First-principles data

HISS run on BaPd2Au(11-20) surface [#166], 11.6-Å-thick slab finished: D(E) averaged from about 0.2 eV below to about 0.2 eV above E_F = 0.290 states/eV per atom